Simulation summary

TASK on r²SCAN geometries predicts that substitutionally Zr-doped MgZnO2 (Pmc21, 12.5% of Mg sites, 2.6×10²¹ cm⁻³) (ordered alloy, periodic array of neutral dopants, at the undoped r2SCAN lattice, site symmetry m, no spin-orbit coupling) (remark: not checked against measurements; the host is distorted throughout the cell; another form is close in energy, and other methods may prefer it) has an average energy above the valence band maximum of the Zr d level in the conduction band of 6.70 eV, a lower edge of the Zr d level in the conduction band relative to the VBM of 5.46 eV, an energy above the valence band edge of the top of the Zr d level in the conduction band of 9.40 eV, an electron occupancy of the resonant Zr d level in the CB of 0.0 % and a weight on the Zr site of the Zr d level in the CB of 51 %.